Within PET-OMat-S (machine-learned potential), NiSnSb (F4̄3m, no. 216) is found to have a longitudinal speed of sound in a polycrystal of 3.590 km/s, a transverse speed of sound in a polycrystal of 1.448 km/s and an elastic Debye temperature of 176.2 K.
Within PET-OMAD-S (machine-learned potential), HfAuGa (F4̄3m, no. 216) is found to have a longitudinal speed of sound in a polycrystal of 4.070 km/s, a transverse speed of sound in a polycrystal of 2.081 km/s and an elastic Debye temperature of 256.6 K.
Y₂ZnSi₂ (Immm, no. 71) was studied in GGA-PBEsol, where its longitudinal speed of sound in a polycrystal equals 5.780 km/s, its transverse speed of sound in a polycrystal equals 3.422 km/s and its elastic Debye temperature equals 418.5 K.
Within GGA-PBEsol, NbW₂Mo₉ (Immm, no. 71) is found to have a longitudinal speed of sound in a polycrystal of 6.179 km/s, a transverse speed of sound in a polycrystal of 3.300 km/s and an elastic Debye temperature of 439.7 K.
TiAgAl (Immm, no. 71) was studied in GGA-PBEsol, where its longitudinal speed of sound in a polycrystal equals 5.599 km/s, its transverse speed of sound in a polycrystal equals 2.988 km/s and its elastic Debye temperature equals 393.6 K.
BaSr₅Se₃Te₃ (Cm, no. 8) was studied in GGA-PBEsol, where its longitudinal speed of sound in a polycrystal equals 3.806 km/s, its transverse speed of sound in a polycrystal equals 2.208 km/s and its elastic Debye temperature equals 225.8 K.
Ni₅PtCu₄Ga₂ (C2/m, no. 12) was studied in GGA-PBEsol, where its longitudinal speed of sound in a polycrystal equals 5.205 km/s, its transverse speed of sound in a polycrystal equals 2.507 km/s and its elastic Debye temperature equals 370.8 K.
Within r2SCAN meta-GGA, MnCr2S4 (P-1) (remark: doubtful) is found to have a longitudinal speed of sound in a polycrystal of 5.819 km/s, a transverse speed of sound in a polycrystal of 3.366 km/s and an elastic Debye temperature of 428.4 K.
Experimentally, CoSi (B20, P213) has a Debye temperature of 625 K (from elastic constants). Within r2SCAN meta-GGA, CoSi (C2/m) is found to have a longitudinal speed of sound in a polycrystal of 7.558 km/s, a transverse speed of sound in a polycrystal of 4.099 km/s and an elastic Debye temperature of 620.5 K.
Within GGA-PBEsol, Ga3AlP3N (Pm) is found to have a longitudinal speed of sound in a polycrystal of 6.567 km/s, a transverse speed of sound in a polycrystal of 3.732 km/s and an elastic Debye temperature of 476.4 K.
Within GGA-PBEsol, Ni₅Ag (Cmmm, no. 65) is found to have a longitudinal speed of sound in a polycrystal of 5.633 km/s, a transverse speed of sound in a polycrystal of 2.878 km/s and an elastic Debye temperature of 426.2 K.
CuMgZnAlTe₄ (I4̄, no. 82) was studied in GGA-PBEsol, where its longitudinal speed of sound in a polycrystal equals 3.889 km/s, its transverse speed of sound in a polycrystal equals 1.991 km/s and its elastic Debye temperature equals 217.1 K.
Within rVV10, SnPbCl2I2 (P-1) (remark: doubtful: it relaxed to a cell whose proportions differ from the given one's by over 8%) is found to have a longitudinal speed of sound in a polycrystal of 2.324 km/s, a transverse speed of sound in a polycrystal of 1.016 km/s and an elastic Debye temperature of 103.9 K.
HfTaB₄ (Pmmm, no. 47) was studied in GGA-PBEsol, where its longitudinal speed of sound in a polycrystal equals 7.131 km/s, its transverse speed of sound in a polycrystal equals 4.466 km/s and its elastic Debye temperature equals 695.3 K.
W₆AlGe (Pm3̄, no. 200) was studied in MACE-MPA-0 (machine-learned potential), where its longitudinal speed of sound in a polycrystal equals 5.426 km/s, its transverse speed of sound in a polycrystal equals 2.697 km/s and its elastic Debye temperature equals 362.4 K.
Ca₃Ag₂ (Immm, no. 71) was studied in GGA-PBEsol, where its longitudinal speed of sound in a polycrystal equals 3.612 km/s, its transverse speed of sound in a polycrystal equals 1.843 km/s and its elastic Debye temperature equals 202.5 K.
Within GGA-PBEsol, InGa3PSb2As (Pmm2) is found to have a longitudinal speed of sound in a polycrystal of 4.346 km/s, a transverse speed of sound in a polycrystal of 2.456 km/s and an elastic Debye temperature of 273.8 K.
Within GGA-PBEsol, AlIn₂B₂As₅ (Cm, no. 8) is found to have a longitudinal speed of sound in a polycrystal of 5.157 km/s, a transverse speed of sound in a polycrystal of 2.937 km/s and an elastic Debye temperature of 355.9 K.
Within SevenNet-l3i5 (machine-learned potential), Ba₃MgO (Pm3̄m, no. 221) is found to have a longitudinal speed of sound in a polycrystal of 2.516 km/s, a transverse speed of sound in a polycrystal of 1.554 km/s and an elastic Debye temperature of 152.2 K.
Within PET-OMat-S (machine-learned potential), Ag₃TaSe₄ (P4̄3m, no. 215) is found to have a longitudinal speed of sound in a polycrystal of 2.594 km/s, a transverse speed of sound in a polycrystal of 1.546 km/s and an elastic Debye temperature of 162.3 K.
Within GGA-PBEsol, AgRhCo₄Al₆ (I4/mmm, no. 139) is found to have a longitudinal speed of sound in a polycrystal of 6.737 km/s, a transverse speed of sound in a polycrystal of 3.773 km/s and an elastic Debye temperature of 541.6 K.
RbCdIrI₂Br₂Cl₂ (P1, no. 1) was studied in GGA-PBEsol, where its longitudinal speed of sound in a polycrystal equals 2.042 km/s, its transverse speed of sound in a polycrystal equals 0.972 km/s and its elastic Debye temperature equals 100.5 K.
ScHfRuFe (F-43m) was studied in MACE-MPA-0 (machine-learned potential), where its longitudinal speed of sound in a polycrystal equals 5.318 km/s, its transverse speed of sound in a polycrystal equals 2.893 km/s and its elastic Debye temperature equals 380.4 K.
Within HSE06 hybrid DFT, MgZnY₄O₈ (F4̄3m, no. 216) is found to have a longitudinal speed of sound in a polycrystal of 6.756 km/s, a transverse speed of sound in a polycrystal of 3.765 km/s and an elastic Debye temperature of 514.9 K.
Within PET-OMAD-S (machine-learned potential), Pd₇Zn (Fm3̄m, no. 225) is found to have a longitudinal speed of sound in a polycrystal of 4.577 km/s, a transverse speed of sound in a polycrystal of 1.998 km/s and an elastic Debye temperature of 276.4 K.
Within PET-OMat-S (machine-learned potential), LiNbCu4 (F-43m) is found to have a longitudinal speed of sound in a polycrystal of 4.937 km/s, a transverse speed of sound in a polycrystal of 2.589 km/s and an elastic Debye temperature of 363.0 K.
Within PET-OMAD-S (machine-learned potential), Ti3Cu (Pm-3n) is found to have a longitudinal speed of sound in a polycrystal of 5.649 km/s, a transverse speed of sound in a polycrystal of 3.039 km/s and an elastic Debye temperature of 410.5 K.
YPd₇ (Fm3̄m, no. 225) was studied in SevenNet-l3i5 (machine-learned potential), where its longitudinal speed of sound in a polycrystal equals 4.562 km/s, its transverse speed of sound in a polycrystal equals 2.108 km/s and its elastic Debye temperature equals 277.2 K.
Within GGA-PBEsol, pyrite-type palladium dinitride is found to have a longitudinal speed of sound in a polycrystal of 4.844 km/s, a transverse speed of sound in a polycrystal of 3.295 km/s and an elastic Debye temperature of 502.9 K.
Zr₂AuAg (I4/mmm, no. 139) was studied in GGA-PBEsol, where its longitudinal speed of sound in a polycrystal equals 4.125 km/s, its transverse speed of sound in a polycrystal equals 1.911 km/s and its elastic Debye temperature equals 240.7 K.
Ta5W3N8 (C2/m) was studied in HSE06 hybrid DFT, where its longitudinal speed of sound in a polycrystal equals 6.316 km/s, its transverse speed of sound in a polycrystal equals 3.404 km/s and its elastic Debye temperature equals 519.2 K.
Within PET-OMat-S (machine-learned potential), TiIr₆Rh (Fm3̄m, no. 225) is found to have a longitudinal speed of sound in a polycrystal of 5.327 km/s, a transverse speed of sound in a polycrystal of 3.049 km/s and an elastic Debye temperature of 413.7 K.